Simulation summary

Calculations on the reaction Ru(cyclo[C(CH2CH2)CHCHCHCH])(dmpd)* → Ru(dmpd)* + cyclo[C(CH2CH2)CHCHCHCH]* on Ru(10-11) (dmpd: 2,4-dimethylpentadienyl) with harmonic transition-state theory on r2SCAN+rVV10//rev-vdW-DF2 (remark: the same calculation in rev-vdW-DF2 missed its lab check on barriers) yield a base-10 logarithm of the forward reaction rate constant in s⁻¹ at 200 °C of 10.0, a base-10 logarithm of the forward reaction rate constant in s⁻¹ at 300 °C of 10.5, a base-10 logarithm of the forward reaction rate constant in s⁻¹ at 400 °C of 10.9 and a log₁₀(k_−1/s⁻¹), reverse step, per site with θ = 1 for each reacting adsorbate, T = 300 °C of 7.6. Calculations on the reaction WBr5* + SiI3* → WBr4* + SiBrI3* on Si-terminated tetragonal WSi2(112) with harmonic transition-state theory on optB88-vdW//rev-vdW-DF2 (remark: the same calculation in rev-vdW-DF2 missed its lab check on barriers; only an estimate, as no saddle converged) yield a log10(k_f/s⁻¹) at 200 °C, per site at unit coverages of 3.8, a log10(k_f/s⁻¹) at 300 °C, per site at unit coverages of 5.3 and a log10(k_f/s⁻¹) at 400 °C, per site at unit coverages of 6.5. Calculations on the reaction SiCl2* → SiCl* + Cl* on Si-terminated C54-TiSi2(111) precovered with 17.6 Si per nm² (1.36 nm² cell) with harmonic transition-state theory on r2SCAN+rVV10//rev-vdW-DF2 (remark: the same calculation in rev-vdW-DF2 missed its lab check on clean surfaces' barriers; the surface itself rearranges; the layer rearranges into a lower form than its reference; the layer has a lower arrangement that the search missed; the search may have missed a lower arrangement of the layer) yield a base-10 logarithm of the forward reaction rate constant in s⁻¹ at 200 °C of 3.6, a base-10 logarithm of the forward reaction rate constant in s⁻¹ at 300 °C of 5.2 and a base-10 logarithm of the forward reaction rate constant in s⁻¹ at 400 °C of 6.4. Calculations on the reaction cyclo[CH(SiI)CHCHCHCH]* → cyclo[CH(Si)CHCHCHCH]* + I* on Si-terminated TiSi(210) (axes b < c < a) with harmonic transition-state theory on rev-vdW-DF2 (remark: this method missed its lab check on barriers) yield a base-10 logarithm of the forward reaction rate constant in s⁻¹ at 200 °C of 4.8, a base-10 logarithm of the forward reaction rate constant in s⁻¹ at 300 °C of 6.0, a base-10 logarithm of the forward reaction rate constant in s⁻¹ at 400 °C of 6.8 and a log₁₀(k_−1/s⁻¹), reverse step, per site with θ = 1 for each reacting adsorbate, T = 300 °C of 7.5. With harmonic transition-state theory on r2SCAN+rVV10//rev-vdW-DF2, we obtain for the bond-breaking step that turns adsorbed CHCHNH2 into adsorbed CHCHNH plus hydrogen adatom on Al/Ni-terminated NiAl(110) (remark: the same calculation in rev-vdW-DF2 missed its lab check on barriers) a base-10 logarithm of the forward reaction rate constant in s⁻¹ at 200 °C of 7.6, a base-10 logarithm of the forward reaction rate constant in s⁻¹ at 300 °C of 8.6, a base-10 logarithm of the forward reaction rate constant in s⁻¹ at 400 °C of 9.3 and a log₁₀(k_−1/s⁻¹), reverse step, per site with θ = 1 for each reacting adsorbate, T = 300 °C of 4.2. With harmonic transition-state theory on optB88-vdW//rev-vdW-DF2, we obtain for Al(CH3CH(CH2)CH3)Cl* → Al(CH3CH(CH2)CH3)* + Cl* on Al-terminated RuAl(100) (remark: the same calculation in rev-vdW-DF2 missed its lab check on barriers) a base-10 logarithm of the forward reaction rate constant in s⁻¹ at 200 °C of 7.2, a base-10 logarithm of the forward reaction rate constant in s⁻¹ at 300 °C of 8.2, a base-10 logarithm of the forward reaction rate constant in s⁻¹ at 400 °C of 8.9 and a log₁₀(k_−1/s⁻¹), reverse step, per site with θ = 1 for each reacting adsorbate, T = 300 °C of 11.9. With harmonic transition-state theory on rev-vdW-DF2, we obtain for the reaction IrO(Cp)* → Ir(Cp)* + O* on Ir(111) (remark: this method missed its lab check on barriers; the barrier may be far too high, as the path may not begin at the reactant's lowest pose) a base-10 logarithm of the forward reaction rate constant in s⁻¹ at 200 °C of 7.4, a base-10 logarithm of the forward reaction rate constant in s⁻¹ at 300 °C of 8.6, a base-10 logarithm of the forward reaction rate constant in s⁻¹ at 400 °C of 9.5 and a log₁₀(k_−1/s⁻¹), reverse step, per site with θ = 1 for each reacting adsorbate, T = 300 °C of 5.9. Calculations on the reaction MoCl5* + SiH3* → MoCl4* + SiH3Cl* on Si-terminated hexagonal MoSi2(10-11) with harmonic transition-state theory on RPBE//rev-vdW-DF2 (remark: the surface itself rearranges; close to its periodic image, so may depend on the cell's size; only an estimate, as no saddle converged) yield a log10(k_f/s⁻¹) at 200 °C, per site at unit coverages of -0.9, a log10(k_f/s⁻¹) at 300 °C, per site at unit coverages of 1.5, a log10(k_f/s⁻¹) at 400 °C, per site at unit coverages of 3.2 and a log₁₀(k_−1/s⁻¹), reverse step, per site with θ = 1 for each reacting adsorbate, T = 300 °C of -1.6. Calculations on CCCC* → 2 C2* on Ni/Si-terminated NiSi(111) with harmonic transition-state theory on rev-vdW-DF2 (remark: this method missed its lab check on barriers; the saddle has no imaginary mode on a rigid slab) yield a base-10 logarithm of the forward reaction rate constant in s⁻¹ at 200 °C of -2.2, a base-10 logarithm of the forward reaction rate constant in s⁻¹ at 300 °C of 0.6, a base-10 logarithm of the forward reaction rate constant in s⁻¹ at 400 °C of 2.6 and a log₁₀(k_−1/s⁻¹), reverse step, per site with θ = 1 for each reacting adsorbate, T = 300 °C of -1.0. With harmonic transition-state theory on r2SCAN+rVV10//rev-vdW-DF2, we obtain for the reaction SiHOCH3* → CH3O* + SiH* on Si-terminated NbSi2(10-12) (remark: the same calculation in rev-vdW-DF2 missed its lab check on barriers; the surface itself rearranges) a base-10 logarithm of the forward reaction rate constant in s⁻¹ at 200 °C of 9.7, a base-10 logarithm of the forward reaction rate constant in s⁻¹ at 300 °C of 10.2 and a base-10 logarithm of the forward reaction rate constant in s⁻¹ at 400 °C of 10.5. Calculations on the surface step MoCl2* + H* ⟶ MoCl* + HCl* on Mo5Si3(110) terminated by Si with harmonic transition-state theory on rev-vdW-DF2 (remark: this method missed its lab check on barriers; only an estimate, as no saddle converged) yield a log10(k_f/s⁻¹) at 200 °C, per site at unit coverages of -7.8, a log10(k_f/s⁻¹) at 300 °C, per site at unit coverages of -3.6, a log10(k_f/s⁻¹) at 400 °C, per site at unit coverages of -0.7 and a log₁₀(k_−1/s⁻¹), reverse step, per site with θ = 1 for each reacting adsorbate, T = 300 °C of 12.6. With harmonic transition-state theory on RPBE//rev-vdW-DF2, we obtain for the reaction H2O* + I* → HI* + OH* on the Co/Si-terminated CoSi(100) surface a log10(k_f/s⁻¹) at 200 °C, per site at unit coverages of 5.7, a log10(k_f/s⁻¹) at 300 °C, per site at unit coverages of 6.9, a log10(k_f/s⁻¹) at 400 °C, per site at unit coverages of 7.8 and a log₁₀(k_−1/s⁻¹), reverse step, per site with θ = 1 for each reacting adsorbate, T = 300 °C of 11.9. Calculations on the reaction Ir(cyclo[CCHCHCHCH])* → Ir* + cyclo[CCHCHCHCH]* on Si-terminated IrSi(011) (axes b < a < c) with harmonic transition-state theory on RPBE//rev-vdW-DF2 (remark: the saddle has no imaginary mode on a rigid slab) yield a base-10 logarithm of the forward reaction rate constant in s⁻¹ at 200 °C of -4.6, a base-10 logarithm of the forward reaction rate constant in s⁻¹ at 300 °C of -1.5, a base-10 logarithm of the forward reaction rate constant in s⁻¹ at 400 °C of 0.6 and a log₁₀(k_−1/s⁻¹), reverse step, per site with θ = 1 for each reacting adsorbate, T = 300 °C of 8.5. With harmonic transition-state theory on rev-vdW-DF2, we obtain for the splitting of AlH(CH3)* into AlH* and CH3* on the Al3Ta(110) surface with aluminum as the outermost layer (remark: this method missed its lab check on barriers) a base-10 logarithm of the forward reaction rate constant in s⁻¹ at 200 °C of 4.2, a base-10 logarithm of the forward reaction rate constant in s⁻¹ at 300 °C of 5.6, a base-10 logarithm of the forward reaction rate constant in s⁻¹ at 400 °C of 6.5 and a log₁₀(k_−1/s⁻¹), reverse step, per site with θ = 1 for each reacting adsorbate, T = 300 °C of 11.1. Calculations on the reaction SiHOCH(CH2N(CH3)2)(CH3)* → dmap* + SiH* on Cu(111) (dmap: 1-dimethylamino-2-propoxide) with harmonic transition-state theory on RPBE//rev-vdW-DF2 yield a base-10 logarithm of the forward reaction rate constant in s⁻¹ at 200 °C of -2.6, a base-10 logarithm of the forward reaction rate constant in s⁻¹ at 300 °C of 0.1, a base-10 logarithm of the forward reaction rate constant in s⁻¹ at 400 °C of 1.9 and a log₁₀(k_−1/s⁻¹), reverse step, per site with θ = 1 for each reacting adsorbate, T = 300 °C of 8.5. Calculations on the reaction PF* → F* + P* on Ru/Si-terminated CsCl-type RuSi(110) with harmonic transition-state theory on r2SCAN+rVV10//rev-vdW-DF2 (remark: the same calculation in rev-vdW-DF2 missed its lab check on barriers) yield a base-10 logarithm of the forward reaction rate constant in s⁻¹ at 200 °C of 7.2, a base-10 logarithm of the forward reaction rate constant in s⁻¹ at 300 °C of 8.1, a base-10 logarithm of the forward reaction rate constant in s⁻¹ at 400 °C of 8.8 and a log₁₀(k_−1/s⁻¹), reverse step, per site with θ = 1 for each reacting adsorbate, T = 300 °C of 4.4.